* Cu<sub>2</sub>STe (I-42d): DFT-r2SCAN heat of formation -0.18 eV per atom
* nickel indium nitride Ni<sub>6</sub>In<sub>2</sub>N (Fm-3m): PET-OMAD-S (machine-learned potential) G<sub>VRH</sub> 46.53 GPa, Hill Young's modulus E<sub>H</sub> 127.4 GPa, c<sub>11</sub> 194.9 GPa, c<sub>12</sub> 146.2 GPa, c<sub>44</sub> 71.65 GPa, polycrystalline Poisson's ratio ν (Hill average) 0.369
* lanthanum oxyorthosilicate (I4<sub>1</sub>/amd): DFT-r2SCAN computed smallest valence-to-conduction band gap at the same k-point 2.735 eV
* RbMg4P2As (P4/mmm), +2.4% uniaxial strain along [100]: DFT-r2SCAN volume 25.5 Å^3/atom
* cesium rubidium iodide CsRbI<sub>2</sub> (P4/mmm): DFT-r2SCAN volume 46.3 Å^3/atom
* intermetallic Ta<sub>2</sub>Ti<sub>3</sub>Mn (R-3m): r2SCAN+rVV10 density of states within about 0.2 eV of the Fermi energy 0.821 states/eV per atom
* BaLa2Co (R3m): DFT-PBEsol heat of formation -0.03 eV per atom
* Br<sub>7</sub>ClMo<sub>2</sub>O<sub>2</sub> (P1): r2SCAN+D3(BJ) electron band mass 0.94 m_e
* cesium silver telluride Cs<sub>3</sub>AgTe (P6<sub>3</sub>/m): DFT-HSE06 (remark: doubtful) density of states within about 0.2 eV of the Fermi energy 0.295 states/eV per atom
* BrClILa (R3m): rVV10 (remark: without LO-TO splitting) ω<sub>max</sub>(Γ) 265 cm-1
* beryllium cadmium zinc sulfide Be<sub>3</sub>CdZn<sub>2</sub>S<sub>6</sub> (P3m1): G0W0+BSE electron–hole binding energy of the lowest direct excitonic state 0.338 eV, lowest bright exciton energy 3.143 eV, refractive index n at 589 nm with electron-hole interaction 2.376
* scandium gallium nitride Sc<sub>3</sub>Ga<sub>2</sub>N<sub>5</sub> (R-3m): DFT-HSE06 computed smallest valence-to-conduction band gap at the same k-point 2.790 eV
* intermetallic V<sub>2</sub>Ni (Fmmm), biaxially strained by +2% in the (010) plane: DFT-HSE06 computed band gap E<sub>g</sub> 0.00 eV
* indium bismuth telluride InBiTe<sub>2</sub> (R3m): MACE-MPA-0 (machine-learned potential) G<sub>VRH</sub> 12.12 GPa, Hill Young's modulus E<sub>H</sub> 31.42 GPa, c<sub>11</sub> 41.76 GPa, c<sub>12</sub> 16.78 GPa, c<sub>13</sub> 17.29 GPa, c<sub>33</sub> 45.37 GPa
* zinc cobalt nitride Zn<sub>3</sub>CoN (P4/mmm), uniaxial strain ∥ [001]: +2%, transverse dimensions constant: DFT-r2SCAN magnetization M 0.19 μB per atom
* intermetallic V<sub>5</sub>Ga (Cmmm), at the lattice parameters of V<sub>5</sub>Si: r2SCAN+rVV10 density of states within about 0.2 eV of the Fermi energy 1.006 states/eV per atom